aqueous [Ce(HO2)3(H2O)3] complex, roughly tricapped trigonal prismatic, doublet, ligand bound by 3 O and 3 OH, protonated at coordinated O ×3; ligand, in any protonation state: peroxide by ωB97M-V/SMD//B3LYP-D4 with 12 explicit outer waters -> total intrinsic atomic orbital charge on the outer waters -0.04 e
[Cu(NO3)2(H2O)2]⁻ anion in water, tetrahedral, singlet, ligand bound by 2 O; ligand, in any protonation state: nitrate by ωB97M-V/SMD//B3LYP-D4 with 12 explicit outer waters -> total intrinsic atomic orbital charge on the outer waters -0.22 e